Compound  Functional  Remark  Result
non-crystalline hafnium tantalum titanium oxide (Hf0.56Ta0.32Ti0.12O2.16)  r2SCAN+rVV10  a learned potential made the glass  volumetric mass density 8.272 g/cm^3; Young's modulus E 125 GPa; average cation coordination number 6.13; mean bond length 2.049 Å; per-atom formation energy -3.42 eV per atom
amorphous Hf66Sc34 oxide  r2SCAN meta-GGA  a learned potential made the glass  zero-frequency dielectric constant 18.7